First-principles data

Si, substitutional tellurium dopant, net spin 1 μB at charge +1 and 0 μB at charge 0 by r2SCAN (remark: such barriers missed their lab check, and real ones can be far lower) => classical barrier to electron trapping by the defect in charge state +1, from configuration-coordinate curves 0.31 eV, electron capture barrier from Marcus theory (initial charge state +1) 0.19 eV
monoclinic HfO2, hydrogen–nitrogen defect pair (H(i)–N(i)), net spin 0 μB at charge +2 and 1 μB at charge +1, in a metastable form at charge +2 by DD-r2SCAN (remark: a lower electronic state was found; one charge is never the lowest (negative U); one vibration describes it poorly; the host also self-traps holes; such barriers missed their lab check, and real ones can be far lower) => classical barrier to hole trapping by the defect in charge state +1, from configuration-coordinate curves 0.00 eV
InGaZnO4 in P2/m, S on O's site, with its cations ordered, on the O site with 1 Ga + 3 In neighbours at a mean 2.15 Å, net spin 1 μB at charge +5 and 0 μB at charge +4, in a metastable form at charge +4 by r2SCAN (remark: it has rearranged away from the named sites; one charge is never the lowest (negative U); an unsure charge correction; one charge would lose its carrier to a band; from an extrapolated curve; such barriers missed their lab check, and real ones can be far lower) => classical barrier to electron trapping by the defect in charge state +5, from configuration-coordinate curves 0.18 eV, electron capture barrier from Marcus theory (initial charge state +5) 0.35 eV, activation barrier for capture of a hole at charge +4, Marcus model 0.68 eV
AlN, beryllium–vacancy defect pair (Be(Al)–V(Al)), net spin 2 μB at charge +2 and 1 μB at charge +1 by HSE06 (remark: the same atoms are lower as another defect; from an extrapolated curve; such barriers missed their lab check, and real ones can be far lower) => classical barrier to hole trapping by the defect in charge state +1, from configuration-coordinate curves 0.00 eV
α-quartz SiO2, gold replacing silicon, net spin 2 μB at charge +1 and 1 μB at charge 0 by HISS (remark: from an extrapolated curve; such barriers missed their lab check, and real ones can be far lower) => classical barrier to hole trapping by the defect in charge state 0, from configuration-coordinate curves 0.01 eV
4H-SiC, titanium–vacancy defect pair (Ti(Si)–V(C)), on the hexagonal site of C and the quasi-cubic site of Si, net spin 1 μB at charge +1 and 0 μB at charge 0 by r2SCAN (remark: the spin is unsure; a lower electronic state was found; from an extrapolated curve; such barriers missed their lab check, and real ones can be far lower) => classical barrier to electron trapping by the defect in charge state +1, from configuration-coordinate curves 0.98 eV
beta-Si3N4 in P63/m, Sb on N's site, on the N site with 3 Si neighbours at a mean 1.74 Å, net spin 0 μB at charge +4 and 1 μB at charge +3 by HISS (remark: it has rearranged away from the named sites; an unsure charge correction; such barriers missed their lab check, and real ones can be far lower) => classical barrier to hole trapping by the defect in charge state +3, from configuration-coordinate curves 0.08 eV, activation barrier for capture of a hole at charge +3, Marcus model 0.08 eV
monoclinic ZrO2, cobalt replacing zirconium, net spin 5 μB at charge 0 and 4 μB at charge -1 by HSE06 (remark: from an extrapolated curve; such barriers missed their lab check, and real ones can be far lower) => classical barrier to electron trapping by the defect in charge state 0, from configuration-coordinate curves 2.20 eV, electron capture barrier from Marcus theory (initial charge state 0) 2.15 eV